DFT results

r2SCAN run on TiZn2Al5 [C2/m], -1% biaxial strain in the (010) plane finished: mean atomic volume = 15.6 Å³ per atom
LDA run on tetragonal Ba2 Br1 Ga1 O3 [#129] finished: harmonic mean of the directional hole effective masses = 1.697 m_0
LDA+U run on AmBr3 [P63/m] finished: net spin moment = 1.50 μB/atom
PBE run on Rb4Ni7Sn2 [R-3m] finished: enthalpy of formation = 0.31 eV per atom
LDA run on hexagonal Ni2 Zn3 Zr1 [#191] (remark: doubtful: it includes the strain energy of another functional's geometry) finished: enthalpy of formation = -0.36 eV per atom
MACE-MPA-0 (machine-learned potential) run on C15 CaRh2 finished: lowest optical-branch frequency at the BZ center (negative for an imaginary mode) = 84.88 cm-1
rigid-ion Morse (force field) run on tetragonal Li1 O4 Sc1 Zn2 [#82] finished: mean atomic volume = 12.3 Å³ per atom
Tersoff (force field) run on SiGe3 [P3m1], +1.5% biaxial strain in the (0001) plane finished: mean atomic volume = 22.5 Å³ per atom
HSE06 run on In4BiSe3 [I4/mmm] (remark: doubtful: it includes the strain energy of another functional's geometry) finished: enthalpy of formation = -0.36 eV per atom
HSE06 run on chalcopyrite-type CuPN2 finished: calculated lowest direct bandgap = 3.756 eV, harmonic mean of the directional hole effective masses = 1.613 m_0
PET-OMat-S (machine-learned potential) run on monoclinic Co5 Te8 [#12] finished: enthalpy of formation = -0.18 eV per atom
SevenNet-0 (machine-learned potential) run on Zr6CrAs2 [P-62m] (remark: without LO-TO splitting) finished: ω_max(Γ) = 186 cm-1
r2SCAN run on CoIrNi4Zn2C2 [I4/mmm] finished: density of electronic states g(E) within roughly 0.2 eV on either side of the Fermi level = 0.591 states/eV per atom, Voigt–Reuss–Hill shear modulus = 88.45 GPa, modulus of elasticity (Hill average) = 235.1 GPa, C11 = 314.4 GPa, C12 = 200.6 GPa, C13 = 137.3 GPa
HSE06 run on MgIn2Se2Te2 [C2], -2.4% biaxial strain in the (001) plane finished: electron band mass = 0.18 m_0
HSE12s run on Ba2ZnMoO6 [Fm-3m] finished: calculated energy band gap = 3.96 eV
HSE06 run on orthorhombic Cd2 Co1 Hg1 Te4 [#25] finished: net spin moment = 0.00 μB/atom
GW (G₀W₀@r2SCAN) run on hexagonal digallium triselenide [#169], with the lattice vectors of Ga2S3 finished: calculated energy band gap = 2.31 eV; vs observed: unstrained Ga2Se3 (phase not stated): band gap = 1.9 eV
r2SCAN run on monoclinic Au2 Ga2 Pd3 [#12], -2% [001] uniaxial strain finished: unit-cell edge length c = 7.213 Å
r2SCAN run on monoclinic N5 Nb3 V1 [#8] finished: lattice parameter a = 9.594 Å, unit-cell edge length b = 4.218 Å, unit-cell edge length c = 6.774 Å, density = 6.825 g/cc, mean nearest-neighbour distance = 2.056 Å, conventional unit-cell parameter β = 134.8 deg
PET-OMat-S (machine-learned potential) run on tetragonal Co1 La1 Sn6 [#123] finished: mean atomic volume = 26.9 Å³ per atom
r2SCAN run on Hg5ZnS2Te4 [P3m1], +1% uniaxial strain along [1-100] finished: elastic strain energy = 0.314 meV/atom, uniaxial normal stress (compression negative) = 0.371 GPa
vdW-DF3-opt2 run on orthorhombic Au1 Mg1 Rb1 Te2 [#67] finished: mean atomic volume = 33.4 Å³ per atom
SOGGA11 run on rhombohedral Al4 C6 Nb3 [#166] finished: density of electronic states g(E) within roughly 0.4 eV on either side of the Fermi level = 0.245 states/eV per atom
TASK run on tetragonal Ag1 Al2 Li1 Se4 [#82] finished: electron band mass = 0.25 m_0